Computed values

[r²SCAN] Y₁₂Co₆Ni in Im3̄, No. 204 (remark: metallic, and in good metals electrons carry most of the heat): B/G = 2.33, compressional wave velocity = 3.82 km s⁻¹, transverse sound velocity = 2.00 km s⁻¹, mean sound speed = 2.23 km s⁻¹, Debye temperature θD = 232 K, κph,min = 0.53 W m-1 K-1
[r²SCAN] Ca₃Ni₄Si₄N₃ in I4/mmm, No. 139 (remark: metallic, and in good metals electrons carry most of the heat): B/G = 2.15, compressional wave velocity = 6.99 km s⁻¹, transverse sound velocity = 3.74 km s⁻¹, mean sound speed = 4.18 km s⁻¹, Debye temperature θD = 519 K, κph,min = 1.4 W m-1 K-1
[r²SCAN] Y₆PSe₅ in C2/m, No. 12 (remark: metallic, and in good metals electrons carry most of the heat): B/G = 1.83, compressional wave velocity = 4.98 km s⁻¹, transverse sound velocity = 2.80 km s⁻¹, mean sound speed = 3.12 km s⁻¹, Debye temperature θD = 322 K, κph,min = 0.71 W m-1 K-1
[r²SCAN] La3InO3 in C2/m (remark: metallic, and in good metals electrons carry most of the heat): B/G = 2.18, compressional wave velocity = 4.53 km s⁻¹, transverse sound velocity = 2.42 km s⁻¹, mean sound speed = 2.70 km s⁻¹, Debye temperature θD = 284 K, κph,min = 0.65 W m-1 K-1
[r²SCAN] BaMg₄Ag₂ in R3̄m, No. 166 (remark: metallic, and in good metals electrons carry most of the heat): B/G = 2.31, compressional wave velocity = 3.73 km s⁻¹, transverse sound velocity = 1.96 km s⁻¹, mean sound speed = 2.19 km s⁻¹, Debye temperature θD = 219 K, κph,min = 0.48 W m-1 K-1
[r²SCAN] YPd₂Au in P4/mmm, No. 123 (remark: metallic, and in good metals electrons carry most of the heat): B/G = 2.72, compressional wave velocity = 4.17 km s⁻¹, transverse sound velocity = 2.07 km s⁻¹, mean sound speed = 2.32 km s⁻¹, Debye temperature θD = 265 K, κph,min = 0.68 W m-1 K-1
[r²SCAN+rVV10] ZnSc₂Te₄ spinel: B/G = 2.45, compressional wave velocity = 3.93 km s⁻¹, transverse sound velocity = 2.02 km s⁻¹, mean sound speed = 2.26 km s⁻¹, Debye temperature θD = 218 K, κph,min = 0.46 W m-1 K-1
[r²SCAN+rVV10] SrMg₂Bi₂ in P3̄m1, No. 164: B/G = 1.46, compressional wave velocity = 3.55 km s⁻¹, transverse sound velocity = 2.13 km s⁻¹, mean sound speed = 2.35 km s⁻¹, Debye temperature θD = 221 K, κph,min = 0.43 W m-1 K-1
[r²SCAN] U₂OsC₂ in I4/mmm, No. 139 (remark: metallic, and in good metals electrons carry most of the heat): B/G = 3.18, compressional wave velocity = 4.22 km s⁻¹, transverse sound velocity = 1.99 km s⁻¹, mean sound speed = 2.24 km s⁻¹, Debye temperature θD = 270 K, κph,min = 0.75 W m-1 K-1
[r²SCAN] BaCa₂(AsO₄)₂ in R3̄, No. 148: B/G = 2.35, compressional wave velocity = 5.43 km s⁻¹, transverse sound velocity = 2.83 km s⁻¹, mean sound speed = 3.17 km s⁻¹, Debye temperature θD = 396 K, κph,min = 1.1 W m-1 K-1
[r²SCAN+rVV10] PtTe2F in C2/m: B/G = 2.20, compressional wave velocity = 2.71 km s⁻¹, transverse sound velocity = 1.44 km s⁻¹, mean sound speed = 1.61 km s⁻¹, Debye temperature θD = 170 K, κph,min = 0.39 W m-1 K-1
[r²SCAN] Ag₂GaBO₄ in I4̄, No. 82: B/G = 4.53, compressional wave velocity = 5.45 km s⁻¹, transverse sound velocity = 2.25 km s⁻¹, mean sound speed = 2.55 km s⁻¹, Debye temperature θD = 338 K, κph,min = 1.1 W m-1 K-1
[r²SCAN+U] Ti3O5 in P1: B/G = 2.74, compressional wave velocity = 8.25 km s⁻¹, transverse sound velocity = 4.09 km s⁻¹, mean sound speed = 4.59 km s⁻¹, Debye temperature θD = 600 K, κph,min = 1.8 W m-1 K-1
[r²SCAN+rVV10] CuPt-type In₀.₅Ga₀.₅As: B/G = 1.84, compressional wave velocity = 4.53 km s⁻¹, transverse sound velocity = 2.54 km s⁻¹, mean sound speed = 2.83 km s⁻¹, Debye temperature θD = 287 K, κph,min = 0.62 W m-1 K-1
[r²SCAN] CrSn₂ in Fddd, No. 70 (remark: metallic, and in good metals electrons carry most of the heat): B/G = 1.79, compressional wave velocity = 3.64 km s⁻¹, transverse sound velocity = 2.06 km s⁻¹, mean sound speed = 2.29 km s⁻¹, Debye temperature θD = 245 K, κph,min = 0.56 W m-1 K-1
[r²SCAN] Ti₃Nb₂C₄ in C2/m, No. 12 (remark: metallic, and in good metals electrons carry most of the heat): B/G = 1.50, compressional wave velocity = 8.40 km s⁻¹, transverse sound velocity = 4.98 km s⁻¹, mean sound speed = 5.52 km s⁻¹, Debye temperature θD = 725 K, κph,min = 2.0 W m-1 K-1